{"compound": "amorphous In-Ga-Zn oxide (In:Ga:Zn = 2:1:3)", "system": "O atom (bonded to 1 In, 1 Ga and 1 Zn; 3.43 Å from the defect) at interstitial H (charge +1; as a hydroxyl; nearest metals In at 2.5 Å, In at 2.7 Å, In at 2.8 Å, Zn at 2.9 Å and Zn at 3.1 Å)", "method": "LAK on r2SCAN geometries", "remark": "such values missed their lab check; a learned potential made the glass", "quadrupole coupling C_Q of ¹⁷O [MHz]": 4.23}
{"compound": "amorphous indium gallium oxide with an atomic In:Ga ratio of 3:1", "system": "O atom (bonded to 2 In and 2 Ga; 3.96 Å from the defect) at an O vacancy holding two H (charge 0; as two H on metals; the missing O was bonded to 3 In and 1 Ga; nearest metals Ga at 2.1 Å, In at 2.2 Å, In at 2.2 Å, In at 2.3 Å and In at 3.6 Å)", "method": "HSE06 on r2SCAN geometries", "remark": "such values missed their lab check; a learned potential made the glass", "quadrupole coupling C_Q of ¹⁷O [MHz]": 0.90}
{"compound": "In-Ga-Zn oxide (amorphous, 1:1:4 metal atomic ratio)", "system": "O atom (bonded to 1 Ga and 3 Zn; 3.90 Å from the defect) at an O vacancy with one H 3.0 Å away (charge -1; as H on metal; the missing O was bonded to 1 In and 2 Zn; the metals nearest to the vacant site are In at 1.5 Å, Zn at 1.7 Å, Zn at 2.6 Å, Ga at 3.1 Å and Zn at 3.1 Å)", "method": "LAK on r2SCAN geometries", "remark": "such values missed their lab check; a learned potential made the glass; metals trap two of the electrons, and in HSE06 such forms are almost never as stable as charge +1", "quadrupole coupling C_Q of ¹⁷O [MHz]": -2.33}
{"compound": "In-Ga-Zn oxide (amorphous, 10:1:1 metal atomic ratio)", "system": "O atom (bonded to 3 In; 3.67 Å from the defect) at an O vacancy holding one H (charge -1; as H on metal; the missing O was bonded to 4 In; nearest metals In at 2.0 Å, In at 2.5 Å, In at 2.5 Å, Ga at 2.7 Å and In at 3.2 Å)", "method": "r²SCAN", "remark": "such values missed their lab check; a learned potential made the glass; it may ionize in a larger cell; metals trap two of the electrons, and in HSE06 such forms are almost never as stable as charge +1; includes a lasting rearrangement of the glass", "quadrupole coupling C_Q of ¹⁷O [MHz]": 4.24, "field-gradient asymmetry η": 0.36}
{"compound": "amorphous Ga-Zn oxide (Ga:Zn = 2:1)", "system": "O atom (bonded to 2 Ga and 1 Zn at 1.79 to 1.94 Å), defect-free, quenched sample 8", "method": "r2SCAN with semicore states", "remark": "such values missed their lab check; a learned potential made the glass", "quadrupole coupling C_Q of ¹⁷O [MHz]": 5.11}
{"compound": "amorphous indium zinc oxide with an atomic In:Zn ratio of 2:1", "system": "O atom (bonded to 4 In at 2.19 to 2.34 Å), defect-free, quenched sample 6", "method": "r2SCAN with semicore states", "remark": "such values missed their lab check; a learned potential made the glass", "quadrupole coupling C_Q of ¹⁷O [MHz]": 2.88}
{"compound": "amorphous gallium zinc oxide with an atomic Ga:Zn ratio of 1:5", "system": "O atom (bonded to 1 Ga and 3 Zn at 1.89 to 2.46 Å), defect-free, quenched sample 4", "method": "LAK on r2SCAN geometries", "remark": "such values missed their lab check; a learned potential made the glass", "quadrupole coupling C_Q of ¹⁷O [MHz]": 3.67}
{"compound": "In-Ga-Zn oxide (amorphous, 1:3:6 metal atomic ratio)", "system": "O atom (bonded to 2 Ga and 1 Zn; 3.37 Å from the defect) at interstitial H (charge -1; as a hydroxyl; nearest metals Zn at 2.5 Å, Ga at 2.5 Å, Zn at 2.5 Å, Ga at 2.7 Å and Zn at 3.0 Å)", "method": "LAK on r2SCAN geometries", "remark": "such values missed their lab check; a learned potential made the glass; metals trap two of the electrons, and in HSE06 such forms are almost never as stable as charge +1; includes a lasting rearrangement of the glass", "quadrupole coupling C_Q of ¹⁷O [MHz]": 5.14}
{"compound": "amorphous In-Zn oxide (In:Zn = 1:2)", "system": "O atom (bonded to 2 In and 2 Zn; 2.92 Å from the defect) at an O vacancy (charge 0; the missing O was bonded to 3 Zn; nearest metals Zn at 1.5 Å, Zn at 1.7 Å, Zn at 1.7 Å, Zn at 2.9 Å and Zn at 3.2 Å)", "method": "LAK on r2SCAN geometries", "remark": "such values missed their lab check; a learned potential made the glass", "quadrupole coupling C_Q of ¹⁷O [MHz]": 4.06}
{"compound": "amorphous In-Ga-Zn oxide (In:Ga:Zn = 1:4:1)", "system": "O atom (bonded to 1 In and 3 Ga; to 1 In and 2 Ga without the defect; 2.36 Å from the defect) at an O vacancy (charge +2; the missing O was bonded to 3 In and 1 Ga; nearest metals In at 2.4 Å, In at 2.5 Å, In at 2.5 Å, Ga at 2.5 Å and Ga at 3.2 Å)", "method": "r²SCAN", "remark": "such values missed their lab check; a learned potential made the glass; includes a lasting rearrangement of the glass", "quadrupole coupling C_Q of ¹⁷O [MHz]": 2.27, "field-gradient asymmetry η": 0.25}
{"compound": "Ga2O3 with an amorphous structure", "system": "O atom (bonded to 3 Ga; 3.52 Å from the defect) at interstitial H (charge -1; as a hydroxyl; nearest metals Ga at 2.4 Å, Ga at 2.4 Å, Ga at 2.6 Å, Ga at 2.6 Å and Ga at 2.6 Å)", "method": "LAK on r2SCAN geometries", "remark": "such values missed their lab check; a learned potential made the glass; metals trap two of the electrons; includes a lasting rearrangement of the glass", "quadrupole coupling C_Q of ¹⁷O [MHz]": 6.33}
{"compound": "amorphous In-Ga oxide (In:Ga = 2:1)", "system": "O atom (bonded to 4 In at 2.08 to 2.24 Å), defect-free, quenched sample 3", "method": "r2SCAN with semicore states", "remark": "such values missed their lab check; a learned potential made the glass", "quadrupole coupling C_Q of ¹⁷O [MHz]": 2.32}
{"compound": "In-Ga-Zn oxide (amorphous, 2:1:2 metal atomic ratio)", "system": "O atom (bonded to 1 In and 3 Zn; to 2 In and 2 Zn without the defect; 3.61 Å from the defect) at an O vacancy (charge +2; the missing O was bonded to 1 In and 3 Zn; nearest metals Zn at 1.9 Å, Zn at 2.4 Å, Zn at 2.4 Å, In at 2.6 Å and Zn at 3.1 Å)", "method": "r²SCAN", "remark": "such values missed their lab check; a learned potential made the glass", "quadrupole coupling C_Q of ¹⁷O [MHz]": 3.26, "field-gradient asymmetry η": 0.45}
{"compound": "amorphous indium gallium oxide with an atomic In:Ga ratio of 1:5", "system": "O atom (bonded to 1 In and 3 Ga; 2.39 Å from the defect) at an O vacancy (charge 0; the missing O was bonded to 1 In and 2 Ga; nearest metals In at 1.4 Å, Ga at 1.5 Å, Ga at 2.5 Å, In at 3.4 Å and Ga at 3.6 Å)", "method": "HSE06 on r2SCAN geometries", "remark": "such values missed their lab check; a learned potential made the glass", "quadrupole coupling C_Q of ¹⁷O [MHz]": 3.96}
{"compound": "amorphous indium zinc oxide with an atomic In:Zn ratio of 5:1", "system": "O atom (bonded to 2 In and 1 Zn; 2.81 Å from the defect) at an O vacancy (charge 0; the missing O was bonded to 3 In; nearest metals In at 1.8 Å, In at 1.9 Å, In at 2.2 Å, Zn at 3.4 Å and Zn at 3.5 Å)", "method": "HSE06 on r2SCAN geometries", "remark": "such values missed their lab check; a learned potential made the glass; it may ionize in a larger cell; includes a lasting rearrangement of the glass", "quadrupole coupling C_Q of ¹⁷O [MHz]": 4.50}
{"compound": "amorphous indium gallium oxide with an atomic In:Ga ratio of 1:2", "system": "O atom (bonded to 1 In and 2 Ga at 1.80 to 2.05 Å), defect-free, quenched sample 8", "method": "LAK on r2SCAN geometries", "remark": "such values missed their lab check; a learned potential made the glass", "quadrupole coupling C_Q of ¹⁷O [MHz]": 5.10}